1. water-induced Sn–O bond scission in aqueous Sn(OH)$_2$F-OSn(OH)$_3$ (a molecular model of SnO$_2$), 3 further explicit waters, in pure water, hydrolysis: r²SCAN-D4/SMD//B3LYP-D4 (remark: this method missed its lab check; the metal has fewer neighbors than in many solids, so may react far more easily than its film; the metal may hold too few waters; ωB97M-V's barriers on metals are below measured ones; forms with a further bridge, which can be much lower, were left out) maximum Gibbs energy rise from the reactants or any minimum to a later transition state at 25 °C 44.9 kJ mol⁻¹, log10 of the Eyring rate constant per bond (s⁻¹) in pure water at 25 °C 4.9